Calculations on the gas-phase reaction Sc(OEt)3 → ScH(OEt)2 + MeCHO with CCSD(T)//PBE0-D3(BJ) (remark: not checked against measurements; the saddle lies below the separated products) yield an activation enthalpy at 298 K (one step) of 148.4 kJ/mol.
With r2SCAN ΔSCF on r2SCAN+rVV10 geometries, we obtain for a surface Hf atom (bonded to 3 F and 4 O; 2.7 Å below the surface's top heavy atom; one of 3 alike) of HfO2(-111) (monoclinic, fluorinated, F coverage 18.3 nm⁻²) (remark: its lab check passed, but had no case like this; the surface is metastable, as it has a lower form; less sure for a transition metal in a compound) a core-level Hf 4f7/2 binding-energy shift (relative to the substrate's own line) of 0.79 eV, an initial-state part of the Hf 4f7/2 shift (relative to the substrate's own line) of 0.58 eV and a final-state (screening) part of the Hf 4f7/2 shift (relative to the substrate's own line) of 0.21 eV.
With ωB97X-D3(BJ), we obtain for the homogeneous gas-phase silylation step SiH2I2 + Si2H6 → SiH3SiH2I + SiH3I a Si-I distance (reacting bond in the first reactant) of 2.41 Å, a Si-I Mayer bond order (reacting bond in the first reactant) of 1.18, a Hirshfeld charge on the Si in the first reactant of 0.24 e, a Si-Si distance (reacting bond in the second reactant) of 2.33 Å, a Si-Si Mayer bond order (reacting bond in the second reactant) of 0.95 and a Hirshfeld charge on the Si at the reaction site in the second reactant of 0.2 e.
Calculations on a polar o-phase (Pca21) ZrO2 (001) film with 6 layers of metal ions and vacuum on both sides (polar axis c, with 1 × (O replaced by NH) on each face per 27 Å² cell, faces named by its polarization as cut) with HSE06 on r2SCAN+rVV10 geometries (remark: not checked against measurements; the film left that phase as it relaxed, and what it became depends on the search; sensitive to the arrangement of H; the k-mesh can miss a band edge) yield an ionisation energy (polarization's positive face) of 6.06 eV, an ionisation energy (polarization's negative face) of 6.06 eV, an electron affinity (polarization's positive face) of 2.07 eV, an electron affinity (polarization's negative face) of 2.07 eV and a calculated band gap (counting any surface states) of 3.99 eV.
Calculations on the reaction Si-C + H2O → Si-OH + H-C of one molecule with one Si-C bond in hydrogenated amorphous SiCN with 39 atomic percent hydrogen (simulated as Si36N22C28H54) (at one 1.89 Å bond picked as typical, with the attacked Si bonded to 3 N and 1 C, and the leaving C to 2 H and 2 Si at angles of 107°, 110° and 115° to the bond) with r2SCAN+rVV10 (remark: not checked against measurements; the glass is a bond-switching model) yield an energy of the molecule beside the bond before it reacts (relative to the free gas and the empty glass) of -0.45 eV.
Calculations on CaPtGa (space group #62) (r2SCAN structure, axes b < a < c) with r2SCAN + Boltzmann transport with a constant mean free path (remark: this method missed its lab check; the mean Hall coefficient's sign depends on the scattering that is assumed; the bands' parts of the mean Hall coefficient nearly cancel, so unequal scattering could change even its sign; so anisotropic that a polycrystal's value can lie far from the mean) yield an ordinary weak-field Hall coefficient at 295 K (negative if electron-like) (field along a) of 1.31 ×10⁻¹⁰ m³/C, an ordinary weak-field Hall coefficient at 295 K (negative if electron-like) (field along b) of -2.57 ×10⁻¹⁰ m³/C, an ordinary weak-field Hall coefficient at 295 K (negative if electron-like) (field along c) of 0.831 ×10⁻¹⁰ m³/C and an ordinary weak-field Hall coefficient at 295 K (negative if electron-like) (averaged over directions) of -0.145 ×10⁻¹⁰ m³/C.
With PBE0-D3(BJ), we obtain for the gas-phase reaction Bi(NEt2)3 + NH3 → Bi(NH2)(NEt2)2 + HNEt2 a magnitude of the transition state's imaginary frequency of 1034 cm-1, a N-H distance in the transition state (breaking bond) of 1.386 Å, a Bi-N distance in the transition state (breaking bond) of 2.334 Å, a N-H distance in the transition state (forming bond) of 1.209 Å and a Bi-N distance in the transition state (forming bond) of 2.556 Å.
Calculations on the reaction Co* + BCl3(g) → [1 B in Co's place, with 1 Cl adsorbed]* + CoCl2(g) at a top Co atom (originally bonded to 5 O) on clean CoO(100) surface (1.42 nm² cell) with HSE06-D3(BJ)//r2SCAN+rVV10 (remark: not checked against measurements) yield a reaction energy of the conversion of -0.55 eV.
With ωB97M-V/SMD//B3LYP-D4 with no outer waters, we obtain for [Al(C5HF6O2)(H2O)4]2+ (solvent: water) (octahedral, singlet, ligand bound by 2 carbonyl O; ligand, in any protonation state: hexafluoroacetylacetonate) a HOMO energy of -10.241 eV, a LUMO energy (may be a diffuse state) of -0.948 eV, a continuum solvation energy of -962.8 kJ/mol and a dipole moment (about the center of mass) of 27.98 D.
With r2SCAN+rVV10//rev-vdW-DF2, we obtain for the reaction NiCp2* → Ni(cyclo[CCHCHCHCH])(Cp)* + H* on Ni/Si-terminated NiSi(111) precovered with 2.6 Si per nm² (1.54 nm² cell) (remark: the same calculation in rev-vdW-DF2 missed its lab check on clean surfaces' barriers) an activation barrier from the adsorbed reactant of 1.13 eV, an energy of the transition state relative to the gas-phase reactant of -0.36 eV and an energy of the transition state less that on the clean surface, both relative to the gas of 0.49 eV.
Calculations on the band of the Si-H stretch of SiH3 bonded to Ge (one mode per cell) at the reacting site before the step SiH3* → SiH* + H2(g) (at two bonded surface atoms (Ge-SiH3 and Ge-H)) on otherwise H-saturated Ge(110) surface (1.4 nm² cell) with r2SCAN+rVV10 (remark: not checked against measurements; this method's intensities are noisy on Si and Ge, and weak ones by twofold or more) yield an infrared intensity (per cell, field normal to the surface) of 0.0 km/mol.
With PBEsol on r2SCAN+rVV10 geometries, we obtain for perovskite BaTiO3 ((001) film clamped to the lattice of SrRuO3, space group P4mm, pseudocubic axes a ≤ b) (remark: not checked against measurements) a mean Born effective charge of Ba along a of 2.76 e, a mean Born effective charge of Ba along b of 2.76 e, a mean Born effective charge of Ba along c of 2.90 e, a mean Born effective charge of Ti along a of 6.96 e, a mean Born effective charge of Ti along b of 6.96 e and a mean Born effective charge of Ti along c of 5.02 e.
With HSE06+rVV10 on r2SCAN+rVV10 geometries, we obtain for one Ti atom on freestanding single-layer h-BN with an isolated N monovacancy (where it lands from above, in a periodic sheet of 71 atoms) a highest filled level relative to the vacuum (on the atom's side) of -3.87 eV and a lowest empty level relative to the vacuum (on the atom's side) of -2.64 eV.
Calculations on gaseous GaCl(OCH2CF3) (name: chloro(2,2,2-trifluoroethoxo)gallium) with ωB97M-V//ωB97X-D3(BJ) (remark: not checked against measurements) yield an adiabatic ionization energy (the cation is rearranged) of 7.56 eV.
With optB88-vdW//rev-vdW-DF2, we obtain for WOCl4* → WOCl3* + Cl* on the Si-terminated tetragonal WSi2(112) surface (remark: the same calculation in rev-vdW-DF2 missed its lab check; the barrier may be too low, as DFT didn't follow the whole path; the saddle is mainly another motion than the bond's breaking) an activation barrier from the adsorbed reactant of 0.34 eV and an energy of the transition state relative to the gas-phase reactant of -2.07 eV.
Calculations on the gas-phase dissociative ionization e⁻ + HfF3(OH) → HfF3⁺ + OH + 2 e⁻ with B2GP-PLYP-D3(BJ)//ωB97X-D3(BJ) (remark: not checked against measurements) yield a thermochemical threshold energy at 0 K of 13.85 eV.
With r2SCAN+rVV10, we obtain for Hf(NEtMe)4 adsorbed on a free monolayer of WSe2 (coverage 0.66 per nm², intact) a net Bader charge on the adsorbate of -0.01 e and a vacuum level shift on adsorption of -0.17 eV.
With DFT (LDA), we obtain for Ca and Ta co-doped wurtzite AlN (8.33% and 4.17% of cation sites, respectively) (stress-free, one quasi-random Al42Ca4Ta2N48 cell) (remark: the same calculation in r2SCAN+rVV10 missed its lab check) an optical permittivity perpendicular to c of 4.82 and an optical permittivity along c of 5.05.
With LAK ΔSCF on r2SCAN geometries, we obtain for a Ti atom (bonded to 3 N at 2.05 to 2.08 Å and 1 O at 2.24 Å; in the electrode's outer plane that the polarization points away from) in a stack of o-phase Hf0.5Zr0.5O2 MIM stack with TiN(111) as both electrodes (remark: atoms' shifts narrowly missed their lab check; one small model of the interface; the stack's own moments are left out) a core-level Ti 2p3/2 binding energy (from the Fermi level, calibrated to one measured line) of 454.43 eV and a core-level Ti 2p binding-energy shift (relative to the mean line inside the electrode) of -0.56 eV.
Calculations on perovskite SrTiO3 with 2 Gd for Sr and 1 Sr vacancy in 4 formula units (lowest arrangement found, stress-free, space group Pm, pseudocubic axes a ≤ b ≤ c) with PBEsol on r2SCAN+rVV10 geometries (remark: not checked against measurements) yield a mean Born effective charge of Ti along a of 6.18 e, a mean Born effective charge of Ti along b of 6.14 e, a mean Born effective charge of Ti along c of 6.74 e, a mean Born effective charge of O along a of -2.93 e, a mean Born effective charge of O along b of -2.94 e and a mean Born effective charge of O along c of -3.08 e.
With ωB97M(2) with measured sublimation enthalpies, we obtain for the reaction 1/2 [RhCl(CO)2]2(g) + 1/2 chd(g) → Rh(s) + 1/2 C6H6(g) + 2 CO(g) + HCl(g) (chd: 1,3-cyclohexadiene) (remark: the same calculation in ωB97M-V missed its lab check) a reaction enthalpy at 298 K of 0.96 eV.
Calculations on the aqueous cleavage of the Si-Ge bond of SiH(OH)2-GeH3 (a cluster model of SiGe) by HF2⁻ (3 further explicit waters, etchant at 1 mol/L, associative path) with LC-ωPBE-D3(BJ)/SMD//B3LYP-D4 (remark: this method missed its lab check) yield a Gibbs energy of the reactant complex relative to the separated reactants (25 °C) of 15.8 kJ/mol, a Gibbs energy of the first transition state relative to the separated reactants (Si-F forms, 25 °C) of 52.0 kJ/mol, a Gibbs energy of the first intermediate relative to the separated reactants (adduct, 25 °C) of 29.2 kJ/mol, a Gibbs energy of the second transition state relative to the separated reactants (Si-Ge breaks, 25 °C) of 57.8 kJ/mol, a Gibbs energy of the second intermediate relative to the separated reactants (with the bond broken and a new group on the center, 25 °C) of 35.1 kJ/mol and a Gibbs energy of the third transition state relative to the separated reactants (3 H transfers, 25 °C) of 36.0 kJ/mol.
Calculations on Si (Fd-3m) with Bi on 1.56% of the Si sites (7.7×10²⁰ cm⁻³) (periodic array of neutral dopants, at the undoped r2SCAN lattice, no spin-orbit coupling) with DFT (r2SCAN) (remark: the same calculation in HSE06 missed its lab check) yield a calculated change in the band gap (undoped host with as many electrons in jellium) of -0.008 eV, an optical effective mass (undoped host with as many electrons in jellium) of 0.361 m_e and a unscreened plasma energy (undoped host with as many electrons in jellium) of 1.72 eV.
Calculations on Rh incorporated on the Ga sublattice in gallium(III) nitride (GaN) (in its lowest form at each charge) with DD-r2SCAN (remark: not checked against measurements) yield a transition level above valence band (+1/0) of 1.62 eV, a pressure coefficient of the transition level's height above the valence band (+1/0) of 6 meV/GPa and a pressure coefficient of the transition level's depth below the conduction band (+1/0) of 32 meV/GPa.